Task: estimate the r2SCAN+U+rVV10 result for Cl8MnNaPb2 in P2/m.
Answer: ρλ product along the least favorable axis 791 ×10⁻¹⁶ Ω m² and spin polarization of the current 100 %

Q: What does r2SCAN give for Si6Ti5V5 in Amm2?
A: The ρλ product along the least favorable axis is 58.6 ×10⁻¹⁶ Ω m².

Task: estimate the r2SCAN result for VRuPd in Cmc21.
Answer: ρλ product along the least favorable axis 17.8 ×10⁻¹⁶ Ω m²

Q: What does r2SCAN give for TiIrP in Pnma?
A: The ρλ product along the least favorable axis is 89.3 ×10⁻¹⁶ Ω m².

Q: What does r2SCAN give for BaMgSn6 in P4/mmm?
A: The ρλ product along the least favorable axis is 86.2 ×10⁻¹⁶ Ω m².

Task: estimate the r2SCAN+rVV10 result for SrPtSb2 in Cmcm.
Answer: ρλ product along the least favorable axis 50.2 ×10⁻¹⁶ Ω m²

Q: What does r2SCAN give for MnNi2Pt8 in C2/m?
A: The ρλ product along the least favorable axis is 18.9 ×10⁻¹⁶ Ω m² and the spin polarization of the current is 29 %.

Q: What does r2SCAN give for GaSi2Y5 in I4/mcm?
A: The ρλ product along the least favorable axis is 49.3 ×10⁻¹⁶ Ω m² and the spin polarization of the current is -11 %.